At the RPBE level, Sc3RuPt2Sn3(11-21) (P-62m, #189) shows a RPBE energy of CH4 fragments coadsorbed on neighboring sites of 0.15 eV. According to RPBE, SmPd2Au3(011) (Imm2, #44) has a RPBE energy of CH4 fragments coadsorbed on neighboring sites of 1.13 eV. At the RPBE level, Ti2Pt2In(100) (P4/mbm, #127) shows a RPBE energy of CH4 fragments coadsorbed on neighboring sites of 0.01 eV.